compound	case	functional	remark	activation barrier from the adsorbed state [eV]	transition-state level, with the zero of energy at the separated reactants [eV]	reaction energy from the separated reactants to the adsorbed products [eV]	ΔE_rxn (separated reactants → separated products) [eV]	desorption energy of the gaseous by-product [eV]
bare (100) face of TiN	reaction C4H7O2* + H2 → nPrCOOH + H* at a full inhibitor layer of butanoic acid (bound by nPrCOOH → C4H7O2* + ½ H2; 5.6 per nm²), cell footprint 1.78 nm²	RPBE//r2SCAN+rVV10	r2SCAN+rVV10 missed its lab check on layers' densities and losses; other bonds change too	2.75	2.85	1.56	0.58	-0.98